rev-vdW-DF2 run on C-for-Se substitution in a freestanding 2H-phase MoSe2 monolayer (remark: a lower bound, as the guest's own compounds aren't counted; not checked against measurements) finished: E_f (q = 0), Mo-rich, μ_C from graphite = 2.18 eV, E_f (q = 0), Se-rich, μ_C from graphite = 3.10 eV
HSE06 hybrid DFT run on C-for-Se substitution in a freestanding 2H-phase WSe2 monolayer (remark: not checked against measurements) finished: formation energy when neutral (from graphite and solid Se) = 3.31 eV
rev-vdW-DF2 run on Re on S's site in free-standing monolayer 2H-MoS2 (remark: not checked against measurements) finished: formation energy when neutral (from hcp Re and α-S) = 6.33 eV
rev-vdW-DF2 run on Ga_In defect in a free-standing InSe monolayer (remark: not checked against measurements) finished: charge-neutral formation energy, solid Ga and solid In references = -0.09 eV
HSE06 hybrid DFT run on isolated cesium adatom on an unsupported 2H-WS2 monolayer (remark: depends on the cell's size; not checked against measurements) finished: defect formation energy in the neutral charge state, with the Cs chemical potential set by bcc Cs = -0.73 eV
HSE06 hybrid DFT run on Fe substituting for Hf in free-standing monolayer 1T-HfS2 (remark: a hybrid suits the metal reservoir poorly; a lower bound, as the guest's own compounds aren't counted; not checked against measurements) finished: formation energy of the neutral defect under Hf-rich conditions, with μ_Fe referenced to bcc Fe = 5.16 eV, formation energy of the neutral defect under S-rich conditions, with μ_Fe referenced to bcc Fe = -0.15 eV
HSE06 hybrid DFT run on O adsorbed on free-standing single-layer h-BN (remark: not checked against measurements) finished: neutral defect formation energy referenced to O2 gas = 1.34 eV
HSE06 hybrid DFT run on CN_Te defect in free-standing single-layer 2H-MoTe2 (remark: not checked against measurements) finished: formation energy when neutral (from graphite, N2 gas and solid Te) = 2.66 eV
HSE06 hybrid DFT run on Ge vacancy in free-standing puckered monolayer GeSe (remark: not checked against measurements) finished: formation energy when neutral (from diamond-structure Ge) = 0.73 eV, neutral defect formation energy (Ge-rich) = 0.73 eV, neutral defect formation energy (Se-rich) = 0.37 eV